DFT results

Within vdW-DF-cx+U, CrO3 [Ama2, no. 40] is found to have a computed widest gap near the Fermi level of 2.051 eV and a computed gap between filled and empty levels of 2.051 eV. Measurements on it find an optical gap of 2.0 eV (crystalline). A neutral Cr vacancy in B20 CrSi (Cr-rich case, periodic cell with 32 atoms) was studied in DFT-PBEsol, where its formation energy equals 1.74 eV. Within DFT-PBEsol, CrB-type NiB is found to have a density of states within about 0.2 eV of the Fermi level of 0.282 states/eV per atom and a mean Fermi velocity of 4.798 10⁵ m/s. The (101) surface of CdIn2Se4 [I-42m] (5.2 Å film) was studied in DFT-PBEsol, where its computed band gap equals 1.33 eV. Measurements on bulk CdIn2Se4 (phase not stated) find a band gap of 1.51 eV (indirect). Within PBEsol+D3(BJ), a two-dimensional crystal of HgCdPCl [R3m, no. 160] (layer count 1) (remark: doubtful: it includes the strain energy of another functional's geometry) is found to have a formation energy of -0.12 eV per atom. Within DFT-PBE, the α-Fe(001) surface (thickness t = 5.7 Å) is found to have a density of states within about 0.2 eV of the Fermi level of 1.373 states/eV per atom, a spin polarisation near the Fermi level of -68.38 % and a largest spin moment on one atom of 2.924 μB. MnSn2 [I4/mcm] was studied in DFT-r2SCAN, where its computed band gap equals 0.00 eV. the Hg3SeTe2(11-20) surface [P3m1, no. 156] (thickness t = 6.8 Å) was studied in DFT-PBE, where its electron affinity equals 4.14 eV. Within DFT-PBEsol, Ti2N2O [Cmc2_1, no. 36] is found to have a lowest optical phonon at the zone centre (negative if imaginary) of 106.8 cm⁻¹, a mean electronic relative permittivity of 6.027 and a long-wavelength refractive index (mean over directions) of 2.455. Within DFT-PBEsol, Ga substituting for In in ε-InAu3 (12.5% Ga-doped) is found to have a density of states within about 0.4 eV of the Fermi level of 0.305 states/eV per atom. the Hg3Cd2ZnS3Te3(010) surface [Cm, no. 8] (thickness t = 19.5 Å) was studied in DFT-PBEsol, where its computed band gap equals 0.17 eV. A two-dimensional crystal of SnGeS2 [Pmc2_1, no. 26] (N = 3 layers) was studied in HSE06@PBE, where its computed band gap equals 1.30 eV. Within DFT-PBEsol, Al4CuRu [P4/mmm, no. 123] is found to have a lattice constant a of 4.265 Å and a lattice constant c of 5.396 Å. Sr3BaH6N2Se12 [P-6, no. 174] was studied in PET-MAD-S 1.6+D3(BJ) (machine-learned potential), where its formation energy equals -0.58 eV per atom. Within r2SCAN+D3(BJ), the CdHf(110) surface [P4/nmm, no. 129] (thickness t = 8.6 Å) is found to have a work function of 3.76 eV. Within DFT-r2SCAN, Mn substituting for Ru in RuS2 [Pnnm, no. 58] (substituted fraction x = 1/8) is found to have a lattice constant a of 4.579 Å, a lattice constant b of 5.636 Å, a lattice constant c of 3.546 Å, a mean distance from the doped site to its 6 nearest neighbours of 2.309 Å and a change in volume per atom of -0.774 %. Within DFT-PBEsol, Zn3Hg2S2Te3 [Cm, no. 8] is found to have a lattice constant a of 7.321 Å, a lattice constant b of 4.227 Å and a lattice constant c of 17.58 Å. CdGeI4 [Pm] was studied in PBE+D3(BJ), where its volume equals 35.3 Å³ per atom. As substituting for Te (site 2 of 4) in Ga3In3Se2Te4 [Cm, no. 8] (substituted fraction x = 1/12) was studied in r2SCAN+rVV10, where its computed widest gap near the Fermi level equals 0.613 eV and its computed gap between filled and empty levels equals 0.000 eV. Within DFT-r2SCAN, Li substituting for Zn in Cu2ZnGeTe4 [I-4] (1 in 5) (remark: doubtful) is found to have a substitution energy of -0.67 eV. Within DFT (LDA), the Nb2TaCN2(010) surface [Immm, no. 71] (thickness t = 8.8 Å) is found to have a mean distance to the nearest neighbour of 2.134 Å, a distance between the film's outermost nuclei of 6.960 Å and a shortest distance between two atoms of 2.063 Å. A two-dimensional crystal of Ge2TeSe was studied in DFT (LDA), where its electron affinity equals 3.72 eV. Within DFT-PBE, the (111) surface of W [Im-3m] (3.6 Å film) (remark: doubtful: it includes the strain energy of another functional's geometry) is found to have a surface energy of 3.54 J/m². Experiment gives W (Im-3m) a mean surface energy of 2.9 J/m² (crystal-vapour). Within DFT-PBE, the TeSe(100) surface [C2, no. 5] (thickness t = 11.0 Å) is found to have an ionization potential of 5.40 eV.